Calculated properties

Within optB88-vdW//rev-vdW-DF2, the elementary step MoBr4* → MoBr3* + Br* on I-covered Mo(110) with 5.3 preadsorbed I atoms per nm² (A = 1.12 nm²) (remark: the same calculation in rev-vdW-DF2 missed its lab check on clean surfaces' barriers; the barrier may be too high, as the path starts above the reactants' lowest state; the layer rearranges into a higher form than its reference, and a lower one may exist; the barrier may be too low, as DFT didn't follow the whole path) is found to have an energy of the transition state relative to the gas-phase reactant of -1.78 eV.